## hafnium titanium vanadium nitride (Hf4TiV2N7) in R3m
r²SCAN results
remark: not the ground state; doubtful: it includes the strain energy of another functional's geometry
formation energy per atom: -1.73 eV per atom

## Ta5RhPt4 intermetallic in P4/mmm
AM05 results
remark: doubtful: it includes the strain energy of another functional's geometry
formation energy per atom: -0.62 eV per atom

## La2Ni2In intermetallic in P4/mbm
PBEsol results
formation energy per atom: -0.44 eV per atom

## Hf2Zr3Se7Te3 in Cm, 2D slab, thickness 1 layer
r²SCAN results
remark: doubtful: it includes the strain energy of another functional's geometry
formation energy per atom: -1.38 eV per atom